First-principles data

At the PBEsol level, BaAl₂SnO₆ (space group R3, rhombohedral) (remark: doubtful: it includes the strain energy of another functional's geometry) shows an E_f of -2.53 eV atom⁻¹.
At the LDA level, GeC₅ (space group P3m1, trigonal) (-1.2% biaxial strain in the (0001) plane) shows a mean atomic volume of 7.2 Å^3/atom.
According to MACE-MPA-0+D3(BJ) (machine-learned potential), ordered Hf₀.₇₅Ti₀.₂₅O₂ (space group C222, orthorhombic) (+1% biaxial strain in the (001) plane) has a mean atomic volume of 13.5 Å^3/atom.
At the r²SCAN+D3(BJ)-ATM level, WRuO₄ (space group P-6m2, hexagonal) shows a net spin moment of 0.29 μB/atom.
According to PBEsol, Rb₄ZrPtBr₁₂ (space group P-3m1, trigonal) has a calculated smallest direct gap of 1.407 eV.
According to PBEsol, ordered W₀.₇₅Mo₀.₂₅C (space group Imm2, orthorhombic) (+1.5% uniaxial strain along [100]) has a d_max from C to its first coordination shell of 2.198 Å and an average transverse strain of -0.328 %.
At the PBE+D4 level, a two-dimensional (2D) nanosheet of Bi₂Te₂S (+4% biaxial strain in its plane) shows an E_vac − E_CBM of 5.02 eV.
According to PBE+U, K₃Mn₂NiF₉ (space group P6₃/mmc, hexagonal) has a lattice constant a of 5.975 Å and a lattice parameter c of 14.75 Å.